Simulation summary

Si vacancy with added H near the interface of nitrided SiO2 on 4H-SiC(11-20), 4H-SiC side, 2.2 Å from interface no. 1 by r2SCAN (remark: one site in one model; the passivant doesn't stay bonded at the defect; the defect moves or rebonds away from this site; includes a wider rearrangement of the stack; its rebonding leaves an atom further out short of a bond; its depth differs with its charge; the same calculation in HSE06 missed its lab check) -> ε(+3/+2) − E_VBM, 4H-SiC 0.32 eV